Calculated properties

Calculations on the YbPb3 (1 1 1) surface [Pm-3m, cubic] (5.6 Å film) with DFT-r2SCAN (remark: doubtful) yield a mean NN distance of 3.385 Å and a shortest interatomic distance of 3.369 Å.
With HISS, we obtain for the Ag5Al3 (11-20) surface [R3m, rhombohedral] (5.8 Å film) a work function Φ of 4.05 eV.
With PET-OMat-S (machine-learned potential), we obtain for ordered Ag3PTe0.5S3.5 [Pm, monoclinic] a S-wave velocity of the polycrystalline material of 1.673 km/s and a Debye characteristic temperature from elastic data of 197.7 K.
With DFT-r2SCAN, we obtain for the Sc3Pd2Ni (10-10) surface [P-3m1, trigonal] (7.9 Å film) a density of states N(E) averaged over approximately EF ± 0.2 eV of 0.835 states/eV per atom.
Calculations on the NiV2Se4 (0 1 0) surface [C2/m, monoclinic] (5.0 Å film) with DFT-r2SCAN yield a density of states N(E) averaged over approximately EF ± 0.2 eV of 0.571 states/eV per atom.
Calculations on a neutral Se vacancy (site 5 of 9) in Ta2Sn3SSe9 [P1] (30-atom cell) with rVV10 yield a density of states N(E) averaged over approximately EF ± 0.4 eV of 0.281 states/eV per atom.
With r²SCAN+rVV10, we obtain for Co8Al7W [Fd-3m] (far pair) (remark: doubtful: it includes the strain energy of another functional's geometry) an E_int of the pair (< 0 for attraction) of -0.182 eV.
Calculations on the (100) surface of Ca6GaAl [I4/mmm] (10.5 Å film) with vdW-DF-cx yield a work function Φ of 1.98 eV.
Calculations on ZnPSeS2 [C2/m, monoclinic] with HISS+SOC yield a theoretical smallest direct gap of 3.639 eV.
Calculations on Bi at the Sn position in Ti2Sn [P6_3/mmc, hexagonal] (1 in 12) with DFT-PBEsol (remark: doubtful: the average over energy may be far from the value at the Fermi level itself, and can even change the other way) yield a density of states N(E) averaged over approximately EF ± 0.4 eV of 0.944 states/eV per atom.
With DFT-PBEsol, we obtain for Y substituting for La in CaLaFe2O6 [Pmn21] (1 in 4) a density of states N(E) averaged over approximately EF ± 0.4 eV of 0.453 states/eV per atom, a spin polarisation of the electronic states near the Fermi level of -56.99 %, a total spin moment per cell of 26.09 μ_B and a largest local spin magnetic moment μ_spin of 2.692 μ_B.
Calculations on the PbRuTeO6 (11-20) surface [P312, trigonal] (7.9 Å film) with DFT-PBEsol yield an E_surf of 0.58 J/m2.
Calculations on the YIrPtSi2 (1 0 0) surface [P4/nmm, tetragonal] (6.1 Å film) with DFT-r2SCAN yield a mean NN distance of 2.508 Å, a slab thickness between the outermost nuclei of 4.324 Å and a shortest interatomic distance of 2.342 Å.
Calculations on Mg2ZnO3 [Ama2, orthorhombic] with DFT (LDA) yield a theoretical largest energy gap near the Fermi level of 1.990 eV and a theoretical E_LUMO − E_HOMO of 1.990 eV.
Calculations on Ti3MoGa2 [P4/mmm, tetragonal] with DFT-r2SCAN yield a lattice constant a of 3.221 Å, a c-axis length of 9.097 Å, a crystal density of 6.667 g cm⁻³, a mean NN distance of 2.723 Å and a shortest interatomic distance of 2.701 Å.
With OFR2, we obtain for AgCuTeO [P4/nmm, tetragonal] (remark: doubtful) a density of states N(E) averaged over approximately EF ± 0.2 eV of 0.608 states/eV per atom.
With DFT-r2SCAN, we obtain for a neutral Mn vacancy in MnCoB2 [Pmc21] (32-atom cell) a mean outward relaxation of the nearest neighbours around the defect of -0.046 Å and a max. displacement of host atoms of 0.099 Å.
With DFT (LDA), we obtain for CoRhNi4Si6 [I4/mmm, tetragonal] a density of states N(E) averaged over approximately EF ± 0.4 eV of 0.505 states/eV per atom.
With DFT-r2SCAN, we obtain for a neutral missing Nb atom in NbAu2Zn3 [P4/mmm, tetragonal] (24-atom cell, from the pure elements) an energy of formation of 1.91 eV.
With SCAN+rVV10, we obtain for a neutral missing N atom (site 6 of 8) in ZnN6 [C2, monoclinic] (42-atom cell) (remark: doubtful) a theoretical largest energy gap near the Fermi level of 1.482 eV.
With DFT-r2SCAN, we obtain for Ti5GaSb2 [I4/mcm, tetragonal] a density of states N(E) averaged over approximately EF ± 0.4 eV of 0.807 states/eV per atom.
With DFT-r2SCAN, we obtain for Pb at the Al position in CuAlSe2 [R3m, rhombohedral] (1 in 7) a lattice constant a of 4.010 Å, a c-axis length of 19.59 Å, an average bond length at the dopant site (4 nearest neighbors) of 2.936 Å and a volumetric strain based on volume per atom of 4.114 %.
Calculations on ZrTi2N3 [C2/m, monoclinic] with DFT-r2SCAN yield a mean Zr–neighbor distance (6 nearest neighbors) of 2.220 Å.
Calculations on a sheet of SnSSe [P63mc] (3 layers) with r²SCAN+D3(BJ) yield a cleaving energy of 0.30 J/m2.
Calculations on ordered Ga0.5Al0.5P [P2_1/m, monoclinic] with PET-OMAD-S (machine-learned potential) yield a formation energy per atom of -0.30 eV atom⁻¹.
Calculations on the CrPd4 (0 0 1) surface [I4/m, tetragonal] (7.7 Å film) with DFT-HSE06 (remark: not the ground state) yield a work function Φ of 4.75 eV.
Calculations on Si substituting for C in K2NaAg3C6N6 [P-31m] (1 in 12) with SG4 yield a substitution energy E_sub of 1.35 eV.
With DFT-PBEsol, we obtain for Sc4Ag2CuAl [R-3m, rhombohedral] a lowest ω_opt(Γ) (< 0 if imaginary) of 62.56 cm^-1.
Calculations on neutral interstitial O in SrAg5 [F-43m, cubic] (24-atom cell, Ag-rich) with N12 (remark: doubtful: it includes the strain energy of another functional's geometry) yield an energy of formation of -1.45 eV.
Calculations on CaMgLaAg [P4mm] with DFT-r2SCAN yield a formation energy per atom of -0.19 eV atom⁻¹.
With WC, we obtain for ordered Nb3In0.5Ga0.5 [Pm-3, cubic] a formation energy per atom of -0.10 eV atom⁻¹.
With DFT-r2SCAN, we obtain for the Zr3Co2PtAl3 (10-10) surface [P-62m, hexagonal] (6.0 Å film) a mean NN distance of 2.505 Å, a slab thickness between the outermost nuclei of 4.651 Å and a shortest interatomic distance of 2.427 Å.